Computed values

Crystal  Case  Method  Remark  Ga-P Wiberg bond order (bond to the leaving group)  Intrinsic atomic orbital charge on the central Ga [e]  Intrinsic atomic orbital charge on the leaving P [e]
third transition state in the aqueous oxidation of the Ga-P bond of Ga(OH)2(H2O)-PH2 (a cluster model of GaP) by H2O2 with H3O⁺  3 further explicit waters, etchant at 1 mol/L, its parts already together, multistep oxidation; at this point: P-O forms, Ga-P breaks, O-O breaks and H transfer  ωB97M-V/SMD//B3LYP-D4  probably too high, as this functional overestimates saddles with a long O-O bond  0.23  1.34  0.40